DFT results

Q: What does binary-encounter-Bethe (BEB) theory on Hartree-Fock orbitals with an ωB97M-V threshold give for gaseous Ni(C2H4)(CO)2 (name: dicarbonyl(ethylene)nickel) (remark: not checked against measurements; its ionization threshold is unsure; Hartree-Fock's electronic state may differ from DFT's)?
A: The electron-impact ionisation rate coefficient for Maxwellian electrons at kT = 2 eV is 2.9e-16 m³/s, the electron-impact ionisation rate coefficient for Maxwellian electrons at kT = 3 eV is 2e-15 m³/s, the electron-impact ionisation rate coefficient for Maxwellian electrons at kT = 5 eV is 1.2e-14 m³/s and the electron-impact ionisation rate coefficient for Maxwellian electrons at kT = 10 eV is 7e-14 m³/s.

Q: What does scalar-relativistic CCSD(T) give for a pair of neutral Sc and W atoms in vacuum (lowest electronic state found, relative to the separate atoms) (remark: not checked against measurements)?
A: The interaction energy ΔE<sub>int</sub> at 0.9 Å is 219.8 eV.

Q: What does r2SCAN+rVV10 give for a freestanding (110)-oriented tetragonal ZrO<sub>2</sub> (P42/nmc) thin film with a thickness of 6 cation layers (indexed on a 3.6 × 3.6 × 5.2 Å cell, at +3% biaxial strain, bare, held to its symmetry) (remark: not checked against measurements; keeps its phase only while its symmetry is held)?
A: The mean surface M–(μ_2-O) bond distance is 2.08 Å, the Bader partial charge averaged over surface oxygen atoms bridging 2 cations is -1.27 e, the mean surface M–(μ_3-O) bond distance is 2.21 Å and the Bader partial charge averaged over surface oxygen atoms bridging 3 cations is -1.36 e.

Q: What does r2SCAN give for a single N-for-O substitution in a low-density model of amorphous InGaZnO<sub>4</sub> at 5.53 g/cm³ (charge +1, as N bonded to an O, with O bonded to Zn at 1.96 Å, In at 2.47 Å, and N bonded to Zn at 1.94 Å, Ga at 1.99 Å, In at 2.18 Å) (remark: a learned potential made the glass)?
A: The O–N bond distance is 1.467 Å, the highest harmonic LVM wavenumber of the defect in a rigid host is 842 cm^-1, the net Bader charge of that oxygen atom is -0.83 e and the net Bader charge of that nitrogen atom is -0.85 e.